Computed values

Q: What does r²SCAN on HSE06 geometries give for a vacant N site (Va_N) in wurtzite gallium nitride (charge +2, spin 1/2, about C3v symmetry, nucleus: Ga with 4 N at 1.93 to 1.98 Å, 3.05 Å from the atom with the most spin, mean of 6 alike) (remark: this charge is never the stable one; rough, as it's sensitive to the k-mesh; the isotropic part lacks core polarization; in a test radical the isotropic part was over 25% off the all-electron value)?
A: The isotropic hyperfine parameter a(⁶⁹Ga) is 22.9 MHz and the b(⁶⁹Ga) (axial hf term, A∥ = a + 2b) is 1.55 MHz.